At the r2SCAN+rVV10 level, PtLu₆I₁₀ (space group P-1) shows a mean atomic volume of 35.2 Å³/atom.

According to DFT-r2SCAN, AlMoFe₂ (space group Fm-3m) has a maximum local moment m_max of 2.23 μ_B, a μ_0M_s of 0.00 T, an unsigned degree of spin polarisation at E_F of 0.0 % and an energy gain of the FM state over the most stable alternative spin configuration of -260 meV per magnetic atom.